First-principles data

## potassium iron selenide (KFeSe₂) [C2/c, monoclinic]
DFT (PBE) results
theoretical energy gap: 0.37 eV

## rubidium gallium niobium fluoride (Rb₄GaNbF₁₂) [P3̄m1, trigonal]
HSE06 hybrid DFT results
theoretical energy gap: 5.28 eV

## pyrochlore-type Zr₂La₂O₇, +1.5% uniaxial strain along [001]
r2SCAN meta-GGA results
theoretical energy gap: 4.48 eV

## Sr₂NBr [R3̄m, rhombohedral], on the lattice of Sr2NCl
HSE06@PBE results
theoretical energy gap: 2.96 eV